Calculated properties

Task: estimate the r²SCAN, of the electrons alone, at long wavelengths result for VO2F (space group Pna2_1).
Answer: optical birefringence 0.478 and refractive index n 2.261

Q: What does HSE06, of the electrons alone, at long wavelengths give for Ta2Pt2GaAl (space group P-4m2)?
A: The optical birefringence is 0.007 and the refractive index n is 4.150.